Simulation summary

Nb7Pt (space group I4/mmm), on the lattice of V7Pt / r2SCAN meta-GGA / mean nearest-neighbor separation 2.581 angstrom / average distance from the Nb site to its first coordination shell 2.728 angstrom
Au7Ni2In2 (space group C2/m), on the lattice of Au7Ag2In2 / r2SCAN meta-GGA / mean nearest-neighbor separation 2.666 angstrom / mean Ni-site bond distance (CN = 11) 2.953 angstrom
SnTiBr6 (space group C2/m), on the lattice of SnZrBr6 / HSE06+D3 / mean nearest-neighbor separation 2.571 angstrom / mean Ti-site bond distance (CN = 6) 2.517 angstrom
Cd2SnSSe2 (space group P-3m1), on the lattice of Pb2SnSSe2 / r2SCAN meta-GGA / mean nearest-neighbor separation 2.999 angstrom / mean Cd-site bond distance (CN = 6) 2.976 angstrom
Sr3Mg4La (space group P4/mmm), on the lattice of Ba3Mg4La / r2SCAN meta-GGA / mean nearest-neighbor separation 3.664 angstrom / mean Sr-site bond distance (CN = 14) 3.979 angstrom
β-Li3TaO4, -3% uniaxial strain along [100], other dimensions held / HSE06 hybrid DFT / mean nearest-neighbor separation 1.959 angstrom / shortest Li–neighbor distance in the first coordination shell 1.997 angstrom / longest Li–neighbour distance in the first coordination sphere 2.222 angstrom
Mn3FeHg2Al2 (space group Fmmm), on the lattice of Mn3FeZn2Al2 / GGA-PBEsol / mean nearest-neighbor separation 2.586 angstrom / mean Hg-site bond distance (CN = 12) 2.610 angstrom
Ti2Re2S7Te (space group Pm), on the lattice of W2Re2S7Te / r2SCAN+D3(BJ) / mean nearest-neighbor separation 2.396 angstrom / average distance from the Ti site to its first coordination shell 2.387 angstrom
MnZn (space group P4/mmm), spins up-up-down / GGA-PBEsol / mean nearest-neighbor separation 2.593 angstrom
Ti4CoSe8 (space group C2/m), on the lattice of Ti4CoS8 / GGA-PBEsol / mean nearest-neighbor separation 2.375 angstrom / average distance from the Se site to its first coordination shell 2.440 angstrom
LaPdCuZn (space group R3m), -1.5% biaxial strain in the (0001) plane, other dimensions held / r2SCAN meta-GGA / mean nearest-neighbor separation 2.645 angstrom / shortest Pd–neighbor distance in the first coordination shell 2.563 angstrom / longest Pd–neighbour distance in the first coordination sphere 3.090 angstrom
Ge2S3Te (space group P3m1), on the lattice of Sn2S3Te / r2SCAN+rVV10 / mean nearest-neighbor separation 2.579 angstrom / mean Ge-site bond distance (CN = 6) 2.607 angstrom
HfZrCo2B6 (space group C2/m), on the lattice of HfTiCo2B6 / r2SCAN meta-GGA / mean nearest-neighbor separation 1.927 angstrom / mean Zr-site bond distance (CN = 14) 2.467 angstrom
ZnAl2O4 spinel (space group Fd-3m), +4.5% shear strain between [001] and [110] / HSE06 hybrid DFT / mean nearest-neighbor separation 1.913 angstrom / shortest Zn–neighbor distance in the first coordination shell 1.937 angstrom / longest Zn–neighbour distance in the first coordination sphere 1.971 angstrom
CdRuNi2C (space group P4/mmm), +4.5% uniaxial strain along [100], other dimensions held / r2SCAN meta-GGA / mean nearest-neighbor separation 2.137 angstrom / shortest Cd–neighbor distance in the first coordination shell 2.778 angstrom / longest Cd–neighbour distance in the first coordination sphere 2.840 angstrom
Zr2CdN (space group Cmcm), on the lattice of Zr2ZnN / r2SCAN meta-GGA / mean nearest-neighbor separation 2.335 angstrom / mean Cd-site bond distance (CN = 2) 2.666 angstrom
ScCo3B2 (space group P6/mmm), +1.5% shear strain between [11-20] and [0001] / r2SCAN meta-GGA / mean nearest-neighbor separation 2.152 angstrom / shortest Co–neighbor distance in the first coordination shell 2.016 angstrom / longest Co–neighbour distance in the first coordination sphere 2.042 angstrom
Fe2Ni9Pb (space group P4/mmm), on the lattice of Fe2Ni9Ge / r2SCAN meta-GGA / mean nearest-neighbor separation 2.427 angstrom / mean Pb-site bond distance (CN = 12) 2.588 angstrom
1T-PtS2, +3% biaxial strain in the (10-10) plane, other dimensions held / HSE06+D3 / mean nearest-neighbor separation 2.373 angstrom / shortest S–neighbor distance in the first coordination shell 2.373 angstrom / longest S–neighbour distance in the first coordination sphere 2.392 angstrom
Ag3Pd3Sn2 (space group R3m), +6.75% shear strain between [0001] and [1-100] / r2SCAN meta-GGA / mean nearest-neighbor separation 2.762 angstrom / shortest Sn–neighbor distance in the first coordination shell 2.736 angstrom / longest Sn–neighbour distance in the first coordination sphere 3.407 angstrom
Cu2ZnSnS3Se (space group Cc), +3% biaxial strain in the (001) plane, other dimensions held / r2SCAN meta-GGA / mean nearest-neighbor separation 2.362 angstrom / shortest Se–neighbor distance in the first coordination shell 2.486 angstrom / longest Se–neighbour distance in the first coordination sphere 2.594 angstrom
Sr2Mo2CP2 (space group C2/m), on the lattice of Sr2Mn2CP2 / r2SCAN meta-GGA / mean nearest-neighbor separation 2.292 angstrom / average distance from the Mo site to its first coordination shell 1.914 angstrom
MnNi7 (space group Cmmm), on the lattice of MnPd7 / GGA-PBEsol / mean nearest-neighbor separation 2.637 angstrom / mean Ni-site bond distance (CN = 12) 2.727 angstrom
CuCN2 (space group R-3m), -4.5% uniaxial strain along [0001], other dimensions held / r2SCAN meta-GGA / mean nearest-neighbor separation 1.439 angstrom / shortest N–neighbor distance in the first coordination shell 1.225 angstrom / longest N–neighbour distance in the first coordination sphere 1.225 angstrom